Simulation summary

According to G0W0 with spin-orbit coupling, Tl3AsO4 [P63] has a calculated band-gap energy of 4.14 eV.
At the r²SCAN level, trigonal ZrCdTeO$_6$ [P312, No. 149] shows a formation enthalpy of -1.98 eV per atom.